Simulation summary

Within HSE06 ΔSCF on r2SCAN+rVV10 geometries, an O atom (in C2H7O2Si; bonded to O and Si) of the adsorbed product of the step O-SiMe2(NMe2)* + H2O2 → O-SiMe2(OOH)* + HNMe2 (earlier: SiMe2(NMe2)2 binds at O-H and loses NMe2 as HNMe2) on α-cristobalite SiO2(101) with 4.9 single silanols per nm² (coverage 0.61 per nm²) (remark: its lab check passed, but had no case like this; the product may have lower forms; less sure, as electrons probably drifted into a level that the hole pulls down) is found to have a BE(O 1s) relative to E_vac of the surface prior to adsorption (single-line experimental calibration) of 538.88 eV and a ΔBE(O 1s) vs. the substrate peak of 0.93 eV.